Formula, Symmetry, Method, g(E_F) [per eV per atom]
PdCa3Sr, "Pm, #6", DFT (r2SCAN), 0.74
Ra4RbF10, "I4/mmm, #139", DFT (r2SCAN), 0.96
La6GeSb2S3, "C2/m, #12", r2SCAN+rVV10, 0.37
Ir4Co3Fe, "I4/mmm, #139", DFT (r2SCAN), 0.95
In3CeNa4S8, "R-3m, #166", DFT (r2SCAN), 0.14
InCu2Se3, "Cc, #9", DFT (r2SCAN), 0.47
Zn5MgLa6, "Immm, #71", DFT (r2SCAN), 0.99
CuHf6Te2, "P-62m, #189", DFT (r2SCAN), 0.38